formula; symmetry; functional; result; observed
SrMn2O4; Ama2; r2SCAN+U+rVV10; theoretical density 5.32 g/cm^3; -
PbCuO(OH)5; P1; r2SCAN+rVV10; "theoretical density 5.51 g/cm^3; ΔE vs. competing phases 68 meV per atom; E_coh 3.68 eV/atom"; -
TlCaI3; Cmcm; vdW-DF-cx; "theoretical density 5.41 g/cm^3; ΔE vs. competing phases -2 meV per atom"; -
Tl2Pb3Se4; R-3m; r2SCAN; "theoretical density 8.01 g/cm^3; ΔE vs. competing phases 1 meV per atom; E_coh 3.13 eV/atom"; -
Sn3(P2S6)S; R3; r2SCAN+rVV10; "theoretical density 3.49 g/cm^3; ΔE vs. competing phases 144 meV per atom; E_coh 3.55 eV/atom"; -
FeS2O6F2; P1; r2SCAN+U; "theoretical density 3.04 g/cm^3; ΔE vs. competing phases 23 meV per atom"; -
TiCoH4; Cmcm; r2SCAN; "theoretical density 4.74 g/cm^3; E_coh 3.27 eV/atom; density of states at the Fermi level 0.36 per eV per atom"; -
ZnMoTeO6; P21212; PBE; "theoretical density 4.97 g/cm^3; ΔE vs. competing phases 17 meV per atom; E_coh 4.71 eV/atom"; density 5.3 g/cm³ (orthorhombic, directly measured, not from cell)